Simulation summary

| Formula | Symmetry | System | Functional | Remark | Result |
|---|---|---|---|---|---|
| Pt12Si5 | I4/m | (100) surface, ending in Si over Pt | r2SCAN | - | E_vac − E_F 5.02 eV |
| BaZn(CO3)F2 | P63/m, No. 176 | V(F) defect | r²SCAN with HSE06 band edges | further charges may be stable | (-1/+1) level relative to the valence band maximum 5.10 eV; (-1/+1) level's depth below the conduction band minimum 2.05 eV |